First-principles data

## CaSO4 (F-43m)
DFT (PBE) results
formation energy: -2.1 eV per atom
measured: CaSO4 (Cmcm): formation enthalpy = -1432.7 kJ/mol (298 K)

## InGaS3 (C2/m)
DFT (PBEsol) results
formation energy: -0.5 eV per atom

## Ga2B3N4P (R3m)
PET-MAD-S 1.6 (machine-learned potential) results
remark: doubtful: it includes the strain energy of another functional's geometry
formation energy: -0.6 eV per atom

## TaMoTe4 (P-6m2)
r2SCAN+rVV10 results
remark: doubtful: it includes the strain energy of another functional's geometry
formation energy: -0.3 eV per atom

## ordered Sc0.6Ga0.4N (C2/m)
DFT-LDA results
remark: doubtful: it includes the strain energy of another functional's geometry
formation energy: -1.7 eV per atom

## Ga3AlSb4 (R3m)
MACE-MPA-0 (machine-learned potential) results
formation energy: -0.2 eV per atom

## Mg3SeTe2 (Immm)
DFT (PBEsol) results
formation energy: -1.0 eV per atom

## Ru2Nb3N5 (R-3m)
r2SCAN meta-GGA results
remark: doubtful
formation energy: -0.5 eV per atom

## Sc3AlN4 (P2/c)
DFT (PBEsol) results
formation energy: -1.8 eV per atom

## Fe2Co3Ni3 (Pmmm)
rev-vdW-DF2 results
remark: doubtful: it includes the strain energy of another functional's geometry
formation energy: 0.0 eV per atom

## ZnSiN2 (P-6m2)
vdW-DF-cx results
formation energy: 0.2 eV per atom

## MoReS4, atomically thin sheet
r2SCAN meta-GGA results
remark: doubtful: it includes the strain energy of another functional's geometry
formation energy: -0.7 eV per atom